Simulation summary

LaAuAl3 [I4mm], neutral Al-on-Au antisite, 25-atom cell | DFT (PBEsol) | density of states N(E) averaged over approximately E_F ± 0.4 eV 0.269 states/eV per atom
lead germanide (PbGe) [F-43m], neutral Pb-site vacancy (V_Pb), 32-atom cell | optB88-vdW | density of states N(E) averaged over approximately E_F ± 0.4 eV 0.333 states/eV per atom
Ta-Nb-W-Al compound Ta2NbWAl12 [Pmmm], substitutional Ge on the Al site (Ge_Al) (site 1 of 6), 1 in 24 | DFT (PBEsol) | density of states N(E) averaged over approximately E_F ± 0.4 eV 0.241 states/eV per atom
Zr-Ni compound ZrNi2 [Fd-3m], substitutional Fe on the Ni site (Fe_Ni), 25% Fe | DFT-LDA | density of states N(E) averaged over approximately E_F ± 0.4 eV 1.153 states/eV per atom | degree of spin polarisation around E_F -9.40 % | cell spin magnetic moment 0.452 μ_B | maximum local spin moment 0.438 μ_B
Cu2Sb-type MnAlGe [P4/nmm], Si substituting for Ge, 25% Si | DFT (PBEsol) | density of states N(E) averaged over approximately E_F ± 0.4 eV 0.553 states/eV per atom | degree of spin polarisation around E_F -40.88 % | cell spin magnetic moment 6.583 μ_B | maximum local spin moment 1.627 μ_B
Zr-Ti-Ga compound ZrTi2Ga4 [I4/mmm], neutral Ga-site vacancy (V_Ga), 28-atom cell | DFT (PBEsol) | density of states N(E) averaged over approximately E_F ± 0.4 eV 0.752 states/eV per atom
molybdenum rhenium telluride (Mo3ReTe8) [Pmm2] | optB86b-vdW | density of states N(E) averaged over approximately E_F ± 0.4 eV 0.239 states/eV per atom
MoAlB MAB phase [Cmcm], W substituting for Mo, 10% W | r2SCAN+D3(BJ) | density of states N(E) averaged over approximately E_F ± 0.4 eV 0.199 states/eV per atom
ordered Zr0.5Ti0.5N [R-3m], neutral N-site vacancy (V_N) (next to 6 Ti), 32-atom cell | revTPSS | density of states N(E) averaged over approximately E_F ± 0.4 eV 0.379 states/eV per atom
Ta [Im-3m] | r2SCAN meta-GGA | density of states N(E) averaged over approximately E_F ± 0.4 eV 1.241 states/eV per atom
HfSe2Te2Zr [P2/m] | PBE+D3(BJ) | density of states N(E) averaged over approximately E_F ± 0.4 eV 0.243 states/eV per atom
S2Se2SnZr, free-standing 2D crystal | DFT (PBEsol) (remark: doubtful) | density of states N(E) averaged over approximately E_F ± 0.4 eV 0.166 states/eV per atom